When the aqueous cleavage of the Si-Si bond of SiH(SiH3)2-SiH3 (a cluster model of silicon) by HF (4 further explicit waters, etchant at 1 mol/L, associative path) is calculated with ωB97M-V/C-PCM//B3LYP-D4 (remark: this method missed its lab check; the change with temperature is unreliable), the log10 of the Eyring rate constant per bond (s⁻¹) at 80 °C and 1 M etchant is -7.5.